{"formula": "amorphous Si20Te80", "xc": "r²SCAN with HSE06's shift", "remark": "a learned potential made the glass; this method failed a lab check: Tauc gap, between like materials", "computed optical gap E_opt from Tauc extrapolation [eV]": 0.891}
{"formula": "Hf₁₈.₄Ta₁₂.₈O₆₈.₈ glass", "xc": "r²SCAN with HSE06's shift", "remark": "a learned potential made the glass", "computed optical gap E_opt from Tauc extrapolation [eV]": 4.94, "n (λ = 633 nm)": 2.106}
{"formula": "amorphous Si57Mg43 oxynitride with 39% N", "xc": "r²SCAN with HSE06's shift", "remark": "a learned potential made the glass", "computed optical gap E_opt from Tauc extrapolation [eV]": 4.91, "n (λ = 633 nm)": 1.764}
{"formula": "La₃₂.₁Hf₆.₆O₆₁.₃ glass", "xc": "r²SCAN with HSE06's shift", "remark": "a learned potential made the glass", "computed optical gap E_opt from Tauc extrapolation [eV]": 5.03, "n (λ = 633 nm)": 2.095}
{"formula": "SnTeSe glass (atomic ratio Sn:Te:Se = 6:74:20)", "xc": "r²SCAN with HSE06's shift", "remark": "a learned potential made the glass; this method failed a lab check: Tauc gap, between like materials", "computed optical gap E_opt from Tauc extrapolation [eV]": 0.579}
{"formula": "amorphous Ti69Hf23Zr8 oxide", "xc": "r²SCAN with HSE06's shift", "remark": "a learned potential made the glass", "computed optical gap E_opt from Tauc extrapolation [eV]": 4.03, "n (λ = 633 nm)": 2.371}
{"formula": "GeTeSe glass (atomic ratio Ge:Te:Se = 26:14:60)", "xc": "r²SCAN with HSE06's shift", "remark": "a learned potential made the glass; this method failed a lab check: Tauc gap, between like materials", "computed optical gap E_opt from Tauc extrapolation [eV]": 1.54}
{"formula": "Y₃₆Si₇.₄O₃₂.₃N₂₄.₃ glass", "xc": "r²SCAN with HSE06's shift", "remark": "a learned potential made the glass", "computed optical gap E_opt from Tauc extrapolation [eV]": 3.41, "n (λ = 633 nm)": 2.210}
{"formula": "AsSe glass (atomic ratio As:Se = 49:51)", "xc": "r²SCAN with HSE06's shift", "remark": "a learned potential made the glass; this method failed a lab check: Tauc gap, between like materials", "computed optical gap E_opt from Tauc extrapolation [eV]": 1.38}
{"formula": "amorphous Si73Ba27 oxynitride with 22% N", "xc": "r²SCAN with HSE06's shift", "remark": "a learned potential made the glass", "computed optical gap E_opt from Tauc extrapolation [eV]": 5.32, "n (λ = 633 nm)": 1.693}
{"formula": "amorphous La59Ti28Al8Hf5 oxide", "xc": "r²SCAN with HSE06's shift", "remark": "a learned potential made the glass", "computed optical gap E_opt from Tauc extrapolation [eV]": 4.59, "n (λ = 633 nm)": 2.103}
{"formula": "Hf₂₀.₇Ti₁₂.₇O₆₆.₇ glass", "xc": "r²SCAN with HSE06's shift", "remark": "a learned potential made the glass", "computed optical gap E_opt from Tauc extrapolation [eV]": 4.34, "n (λ = 633 nm)": 2.187}
{"formula": "Zr₂₀.₁Ta₈.₆Hf₃.₂O₆₈.₁ glass", "xc": "r²SCAN with HSE06's shift", "remark": "a learned potential made the glass", "computed optical gap E_opt from Tauc extrapolation [eV]": 4.81, "n (λ = 633 nm)": 2.186}
{"formula": "amorphous Si95B5 oxynitride with 62% N", "xc": "r²SCAN with HSE06's shift", "remark": "a learned potential made the glass", "computed optical gap E_opt from Tauc extrapolation [eV]": 5.13, "n (λ = 633 nm)": 1.831}
{"formula": "amorphous Si50Mg27Al23 oxide", "xc": "r²SCAN with HSE06's shift", "remark": "a learned potential made the glass", "computed optical gap E_opt from Tauc extrapolation [eV]": 6.19, "n (λ = 633 nm)": 1.567}
{"formula": "amorphous Zr48Al29Ta23 oxide", "xc": "r²SCAN with HSE06's shift", "remark": "a learned potential made the glass", "computed optical gap E_opt from Tauc extrapolation [eV]": 5.03, "n (λ = 633 nm)": 2.052}
{"formula": "amorphous Ge59Bi30Ti11 oxide", "xc": "r²SCAN with HSE06's shift", "remark": "a learned potential made the glass", "computed optical gap E_opt from Tauc extrapolation [eV]": 4.20, "n (λ = 633 nm)": 1.994}
{"formula": "Al₂₂.₈Ta₁₂.₃O₆₄.₉ glass", "xc": "r²SCAN with HSE06's shift", "remark": "a learned potential made the glass", "computed optical gap E_opt from Tauc extrapolation [eV]": 5.12, "n (λ = 633 nm)": 1.839}
{"formula": "amorphous Si36Ge28Se36", "xc": "r²SCAN with HSE06's shift", "remark": "a learned potential made the glass; this method failed a lab check: Tauc gap, between like materials", "computed optical gap E_opt from Tauc extrapolation [eV]": 1.20}
{"formula": "Hf₂₀.₉Zr₁₀.₅La₂.₄O₆₆.₃ glass", "xc": "r²SCAN with HSE06's shift", "remark": "a learned potential made the glass", "computed optical gap E_opt from Tauc extrapolation [eV]": 5.11, "n (λ = 633 nm)": 2.137}
{"formula": "Si₂₂.₃Al₁₆.₂O₄₆.₇N₁₄.₈ glass", "xc": "r²SCAN with HSE06's shift", "remark": "a learned potential made the glass", "computed optical gap E_opt from Tauc extrapolation [eV]": 5.47, "n (λ = 633 nm)": 1.696}
{"formula": "Ti₁₄.₆Sc₉.₉Hf₇.₈Al₃.₂O₆₄.₅ glass", "xc": "r²SCAN with HSE06's shift", "remark": "a learned potential made the glass", "computed optical gap E_opt from Tauc extrapolation [eV]": 4.27, "n (λ = 633 nm)": 2.180}
{"formula": "In₁₀.₇Sn₉.₃Mg₈.₅W₇.₁O₆₄.₄ glass", "xc": "r²SCAN with HSE06's shift", "remark": "a learned potential made the glass", "computed optical gap E_opt from Tauc extrapolation [eV]": 3.65, "n (λ = 633 nm)": 1.989}
{"formula": "amorphous Si75K25 oxide", "xc": "r²SCAN with HSE06's shift", "remark": "a learned potential made the glass", "computed optical gap E_opt from Tauc extrapolation [eV]": 6.33, "n (λ = 633 nm)": 1.467}
{"formula": "Hf₂₂.₂Nb₉.₅O₆₈.₃ glass", "xc": "r²SCAN with HSE06's shift", "remark": "a learned potential made the glass", "computed optical gap E_opt from Tauc extrapolation [eV]": 4.26, "n (λ = 633 nm)": 2.151}
{"formula": "Al₁₉.₆Hf₁₄.₉Ta₁.₈O₆₃.₇ glass", "xc": "r²SCAN with HSE06's shift", "remark": "a learned potential made the glass", "computed optical gap E_opt from Tauc extrapolation [eV]": 5.36, "n (λ = 633 nm)": 1.905}
{"formula": "Al₂₆.₄Ta₉.₇O₆₃.₉ glass", "xc": "r²SCAN with HSE06's shift", "remark": "a learned potential made the glass", "computed optical gap E_opt from Tauc extrapolation [eV]": 5.02, "n (λ = 633 nm)": 1.837}
{"formula": "amorphous Ge42S58", "xc": "r²SCAN with HSE06's shift", "remark": "a learned potential made the glass; this method failed a lab check: Tauc gap, between like materials", "computed optical gap E_opt from Tauc extrapolation [eV]": 1.67}
{"formula": "La₁₇.₅Hf₉.₈Ta₇.₇O₆₅ glass", "xc": "r²SCAN with HSE06's shift", "remark": "a learned potential made the glass", "computed optical gap E_opt from Tauc extrapolation [eV]": 5.19, "n (λ = 633 nm)": 2.076}
{"formula": "Si₃₀.₃Zn₄.₅O₆₅.₂ glass", "xc": "r²SCAN with HSE06's shift", "remark": "a learned potential made the glass", "computed optical gap E_opt from Tauc extrapolation [eV]": 5.70, "n (λ = 633 nm)": 1.499}
{"formula": "Zr₂₉.₃Ti₄O₆₆.₇ glass", "xc": "r²SCAN with HSE06's shift", "remark": "a learned potential made the glass", "computed optical gap E_opt from Tauc extrapolation [eV]": 4.46, "n (λ = 633 nm)": 2.218}
{"formula": "Ga₂₃.₉Sn₉.₁W₃.₃O₆₃.₈ glass", "xc": "r²SCAN with HSE06's shift", "remark": "a learned potential made the glass", "computed optical gap E_opt from Tauc extrapolation [eV]": 3.49, "n (λ = 633 nm)": 1.952}